Simulation summary

| Crystal | Space group | Theory | Result | expt. |
|---|---|---|---|---|
| MoBr2Cl3 | P-1 | r²SCAN+U+rVV10 shifted to the HSE06 gap | calculated onset–gap separation (E_onset − E_gap) 0.07 eV; direct absorption edge (α = 10 μm⁻¹) 1.27 eV; α at 589 nm (direct transitions only) 16 per μm; ideal solar cell efficiency for a 0.5 μm thick absorber with direct absorption only 30.5 % | - |
| SeIBr | Cm | HSE | calculated band-gap energy 1.5 eV | - |
| NaSmGeO₄ | Pnma | r²SCAN | shear modulus G 42.2 GPa; elastic modulus (E) 109 GPa; ν 0.30; D_calc 5.07 g cm⁻³; bulk modulus (K) 89.7 GPa; universal anisotropy factor AU 0.01 | NaSmGeO4 (Pna21): density = 5.13 g/cm³ (single crystal, X-ray density, X-ray diffraction) |
| CH₅O₃P | P2₁/c | r²SCAN+rVV10 | mean Bader basin volume V_Bader of C 13.0 Å3; mean Bader basin volume V_Bader of H 4.3 Å3; mean Bader basin volume V_Bader of P 3.5 Å3; mean Bader basin volume V_Bader of O 17.9 Å3 | - |
| Tl2InPuBr8 | P2/m | r²SCAN+rVV10 | conduction-band effective mass along the [10−1] axis 13 m0; me*[010] 22 m0 | - |
| La₄Au₉Al₁₃ | P-6m2 | r²SCAN | free-carrier plasma energy without interband screening 3.63 eV; smallest principal Drude plasma energy ħω_p 2.67 eV; ħω of the lowest plasmon 13.66 eV; −Re(ε)/Im(ε) at a wavelength of 633 nm 0.09; opaque-surface solar absorptance α_sol 40 %; luminous transmittance of a 10 nm thick film 26 % | - |
| Cr₃Sb(PO₄)₆ | P1 | r²SCAN+U | single-crystal elastic constant C24 6.5 GPa; single-crystal elastic constant C25 0.0 GPa; single-crystal elastic constant C26 -1.7 GPa; single-crystal elastic constant C34 0.9 GPa; single-crystal elastic constant C35 -3.6 GPa; single-crystal elastic constant C36 2.2 GPa | - |
| BaCu2SnSe4 | I222 | r²SCAN with spin–orbit coupling | hole-band spin splitting 0.00 meV; valence-band spin-splitting coefficient α 0.09 eV Å; CB spin splitting 0.00 meV; linear spin-splitting coefficient of the conduction band 0.08 eV Å | - |
| KMnSe2 | P-1 | r²SCAN+rVV10 | me* (11° from [100]) 1.2 m0; me* at 5° from c 5.7 m0; conduction-band effective mass 3° off the ac-plane normal 35 m0 | - |
| Nb₆VGa | Pm-3 | r²SCAN | log-log slope of magnetic moment versus volume 4.17; bulk modulus (K) 171 GPa | - |
| ScHf₂Al₂ | P4/mbm | r²SCAN | N(EF) with SOC 0.92 per eV per atom; atomisation energy per atom including spin-orbit effects 4.99 eV/atom | - |
| sillenite Bi₁₂SiO₂₀ | - | GW (G₀W₀@r²SCAN) | calculated minimum direct band gap 4.14 eV; QP weight at the VBM 0.76; Z factor at the conduction band edge 0.82; calculated band gap with SOC 3.48 eV; calculated smallest direct gap including spin–orbit coupling (SOC) 3.73 eV | band gap = 3.25 eV (sillenite, single crystal) |
| LaYScTe₃ | P2₁/m | r²SCAN+rVV10 | abs(m_spin) on Y (SOC) 0.18 μ_B; abs(m_spin) on Sc (SOC) 0.60 μ_B; total spin magnetic moment with spin-orbit coupling 1.44 μB per formula unit | - |
| RbNbF₅ | C2/c | r²SCAN | atomic volume 18 Å3/atom | - |
| In₃IBrCl | P2₁/m | r²SCAN+rVV10 | formation enthalpy -0.7 eV/atom | - |
| PbSnV₂O₈ | C2/m | r²SCAN | me*[010] 1.5 m0; electron effective mass along the a axis 3.1 m0; electron m* (∥ c) 32 m0 | - |